Calculated properties

near-interface O vacancy in SiO$_{2}$/GaN(1$\bar{1}$00), d = 2.2 Å from interface 2 into a-SiO$_{2}$, local coordination 2 × Si; TASK (remark: one site in one model; the same calculation in HSE06 missed its lab check); E(+2/0) − E$_{V}$, with E$_{V}$ of GaN: 0.63 eV
interstitial H near the interface of Si3N4 on the polar faces of GaN, 0.9 Å into the amorphous Si3N4 from interface 2, the N face, (000-1), of GaN against Si3N4, bonded to 1 N at charge +1, bonded to 1 Si at charge -1; TASK (remark: one site in one model; the same calculation in HSE06 missed its lab check); E(+1/-1) − E$_{V}$, with E$_{V}$ of GaN: 2.68 eV
interstitial H near the interface of pseudomorphic Al0.25Ga0.75N on GaN(0001), 0.1 Å into the Al0.25Ga0.75N from interface 2, the N face, (000-1), of GaN against Al0.25Ga0.75N, bonded to 1 Ga + 1 N at charge +1, bonded to 1 Al + 2 Ga at charge -1; HISS (remark: one site in one model; a metastable level in HSE06; the same calculation in HSE06 missed its lab check); E(0/-1) − E$_{V}$, with E$_{V}$ of GaN: 2.26 eV
near-interface O vacancy in Al$_{2}$O$_{3}$/GaN(0001), 0.8 Å from interface 1 into the amorphous Al$_{2}$O$_{3}$ layer, Ga-polar GaN(0001) in contact with a-Al$_{2}$O$_{3}$, site with 2 Al, 1 Ga nearest neighbours; r²SCAN (remark: one site in one model; a lower structure may be missing; the same calculation in HSE06 missed its lab check); E(+2/0) − E$_{V}$, with E$_{V}$ of GaN: 1.46 eV